First-principles data

Calculations on a surface Y atom (bonded to 6 O, and to Cl of the adsorbate; 0.9 Å below the adsorbate-free surface's top heavy atom) beside reacted MoO2Cl2 (split into ClMoO2 (on O and Y) and Cl (on Y)) on OH-terminated bixbyite Y₂O₃(111) with a bridging OH density of 3.1 nm⁻² (coverage = 0.52/nm2) with PBEsol ΔSCF on r2SCAN+rVV10 geometries (remark: its lab check passed, but had no case like this; other products may be lower; less sure for a transition metal in a compound) yield a core-level Y 3d5/2 binding-energy shift (relative to the substrate's own line) of 0.50 eV.